Simulation summary

r²SCAN + transition-state theory with r²SCAN vibrations run on vacant Si site on the Si–W-terminated (110) surface of the C11b phase of WSi2, ideal bulk termination (remark: this method missed its lab check on pure metals' adatoms; this ideal face wouldn't be stable in equilibrium; may not be converged with the cell's size) finished: base-10 logarithm of the surface mass-transport coefficient δD in cm³ s⁻¹ across [-110] at 100 °C, stoichiometric material = -38.1, base-10 logarithm of the surface mass-transport coefficient δD in cm³ s⁻¹ across [-110] at 300 °C, stoichiometric material = -28.3, base-10 logarithm of the surface mass-transport coefficient δD in cm³ s⁻¹ across [-110] at 400 °C, stoichiometric material = -25.6